| Crystal | System | Theory | Remark | Calculated mean energy of the second-lowest majority-spin impurity band in the gap above the valence band edge [eV] | Calculated second-lowest majority-spin in-gap impurity band bottom above the VBM [eV] | Calculated top of the second-lowest majority-spin impurity band in the band gap, measured from the valence-band maximum [eV] | Electron occupancy of the next-to-lowest majority-spin impurity band in the gap [%] | Sb site projection of the second-lowest spin-majority in-gap defect band [%] | Site-projected weight on the neighbors of Sb (second in-gap impurity band from the bottom, majority spin) [%] |
|---|---|---|---|---|---|---|---|---|---|
| MgZnO2 (Pmc21) with Sb on 12.5% of the Zn sites (2.6×10²¹ cm⁻³) | ordered alloy, periodic array of neutral dopants, at the undoped r2SCAN lattice, site symmetry m, no spin-orbit coupling | TASK on r2SCAN geometries | not checked against measurements; the host is distorted throughout the cell; another form is close in energy, and other methods may prefer it | 3.31 | 3.09 | 3.44 | 100 | 52 | 31 |